DFT results

Ba2Cu2F12Fe in No. 2 was studied in r²SCAN+U shifted to the HSE06 gap, where its efficiency of an ideal solar cell 0.5 μm thick by direct absorption equals 7.8 %.
Within r²SCAN shifted to the HSE06 gap, SmBiO3 in C2/m (remark: 4f levels left out) is found to have an efficiency of an ideal solar cell 0.5 μm thick by direct absorption of 0.7 %.
Within r²SCAN+U shifted to the HSE06 gap, Cr2O15P5 in No. 13 is found to have an efficiency of an ideal solar cell 0.5 μm thick by direct absorption of 5.0 %.
Within r²SCAN+rVV10 shifted to the HSE06 gap, C18H16Br2N4 in No. 14 is found to have an efficiency of an ideal solar cell 0.5 μm thick by direct absorption of 4.1 %.
C16H4N2S2F6 in No. 2 was studied in r²SCAN+rVV10 shifted to the HSE06 gap, where its efficiency of an ideal solar cell 0.5 μm thick by direct absorption equals 3.0 %.